{"formula": "IrRu2NbO8", "sg": "Imm2, #44", "xc": "r2SCAN", "a [Å]": 6.456, "cell parameter along the b axis [Å]": 6.575, "cell length c [Å]": 6.149, "ρ [g/cm3]": 7.828, "mean distance to the closest neighbouring atom [Å]": 1.969, "longest Ir–X distance (X = first-shell neighbor) [Å]": 1.998}
{"formula": "ScLi", "sg": "P4mm, #99", "xc": "PBE", "density of states within about 0.2 eV of the Fermi energy [states/eV per atom]": 1.179}
{"formula": "SnCdCu2O4", "sg": "C2/m, #12", "xc": "MACE-MPA-0 (machine-learned potential)", "arithmetic mean of the Voigt and Reuss shear moduli [GPa]": 30.09, "Young's modulus (Voigt–Reuss–Hill average) [GPa]": 81.51}
{"formula": "Al2TeSe", "case": "sheet", "xc": "r2SCAN", "mean distance to the closest neighbouring atom [Å]": 2.553, "thickness d from the bottommost to the topmost atom [Å]": 4.968, "a [Å]": 3.929, "⟨d⟩ from the Al site to its 4 NNs [Å]": 2.569}